W2S3Se [P-6m2] (P-6m2 order with 20% unlike pairs) was studied in GFN1-xTB (tight binding) (remark: doubtful: it relaxed to a cell whose proportions differ from the given one's by over 8%), where its ΔE relative to the P3m1 configuration equals 2.246 meV per atom.
ordered MoS1.5Se0.5 [P-3m1, no. 164] was studied in PBE0 (remark: doubtful: it includes the strain energy of another functional's geometry), where its ΔE relative to the P3m1 configuration equals 0.577 meV per atom.
NaAgCl2 [P-3m1] was studied in WC (remark: doubtful: it includes the strain energy of another functional's geometry), where its ΔE relative to the P3m1 configuration equals -2.470 meV per atom.
chromium titanium niobium nitride (CrTiNbN3) [P-3m1, no. 164] (P-3m1 order with 0% unlike pairs) was studied in WC (remark: doubtful: it includes the strain energy of another functional's geometry), where its ΔE relative to the P3m1 configuration equals 13.01 meV per atom.
Within PBE+D4, GaInN2 [Cm] (remark: doubtful: it includes the strain energy of another functional's geometry) is found to have a ΔE relative to the P3m1 configuration of -18.84 meV per atom.
Within SevenNet-0 (machine-learned potential), S2Se4Sn3 [P-3m1, no. 164] (P-3m1 order with 17% unlike pairs) (remark: doubtful: it includes the strain energy of another functional's geometry) is found to have a ΔE relative to the P3m1 configuration of -0.437 meV per atom.
Within AM05, ordered Sc0.5Al0.5N [Cm, no. 8] (remark: doubtful: it includes the strain energy of another functional's geometry) is found to have a ΔE relative to the P3m1 configuration of -24.15 meV per atom.
Within PBE+D3, AlBP2 [P1, no. 1] (P1 order) is found to have a ΔE relative to the P3m1 configuration of -43.46 meV per atom.
ordered ZnSe0.5Te0.5 [Pmn2_1, no. 31] was studied in Stillinger-Weber (force field), where its ΔE relative to the P3m1 configuration equals -5.728 meV per atom.
ordered VS1.5Se0.5 [P-3m1, no. 164] was studied in PET-OMat-S (machine-learned potential) (remark: doubtful: it includes the strain energy of another functional's geometry), where its ΔE relative to the P3m1 configuration equals 0.461 meV per atom.
Within WC, hafnium molybdenum nitride (HfMoN2) [P-3m1, no. 164] (P-3m1 order with 8% unlike pairs) (remark: doubtful: it includes the strain energy of another functional's geometry) is found to have a ΔE relative to the P3m1 configuration of 11.62 meV per atom.
MoSSe [P6_3mc, no. 186] was studied in GFN1-xTB (tight binding) (remark: doubtful: it relaxed to a cell whose proportions differ from the given one's by over 8%), where its ΔE relative to the P3m1 configuration equals -2.049 meV per atom.